Calculated properties

Al3Ti [I4/mmm], free-standing 1.13 nm thick (101) film, D022 structure, 13 atomic layers, both faces Al-terminated and cut 0.87 Å above the next Al layer, 300 K, current along [1-1-1] by PBEsol on rescaled r²SCAN geometries (remark: not checked against measurements) => ballistic conductance normalised to width 5.35 G₀/nm, Sharvin conductance per unit area 0.366 ×10¹⁵ S/m², conductance per unit cross section relative to bulk in the ballistic limit 0.712, ratio of electrical conductivity to that of the bulk for a common constant relaxation time 0.535